Simulation summary

AlN(10-10), with one F on each top Al and one H on each top N, surface Al atom (bonded to 3 N, and to Cl of the adsorbate; 1.5 Å below the adsorbate-free surface's top heavy atom) beside reacted BCl3 (split into BCl2F (with F from the slab, with no bond to the surface) and Cl (on Al)), coverage 1.08 × 10¹⁴ cm⁻² | r2SCAN+rVV10 (remark: other products may be lower) | Al-N bond distance: 1.89 Å | Al(surface)-Cl(adsorbate) bond distance: 2.12 Å